First-principles data

Calculations on Zn3HgSe4 (Cm) with DFT-HSE06 yield a volume of 24.7 Å³ per atom.
With DFT-r2SCAN, we obtain for ordered In<sub>0.2</sub>Ga<sub>0.8</sub>As (Cm) a volume of 23.8 Å³ per atom.
Calculations on CoFeLi<sub>2</sub>O<sub>4</sub> (Imm2) with DFT-PBEsol yield a volume of 8.2 Å³ per atom.
With DFT-r2SCAN, we obtain for LaY2Ni9 (R-3m) a volume of 14.4 Å³ per atom.
With SevenNet-0 (machine-learned potential), we obtain for AgBi<sub>2</sub>Cu<sub>3</sub>O<sub>8</sub> (P-1) a volume of 12.4 Å³ per atom.
Calculations on STeW (Pm) with optB88-vdW yield a volume of 22.7 Å³ per atom.
With DFT-PBEsol, we obtain for Pd<sub>5</sub>Pt<sub>3</sub>Ru (Imm2) (remark: doubtful: the cells may be in different spin or electronic states, so their differences needn't come from the stated change) a volume of 14.6 Å³ per atom.
With DFT-r2SCAN, we obtain for Mo2Mn2VCo (C2/m) a volume of 12.5 Å³ per atom.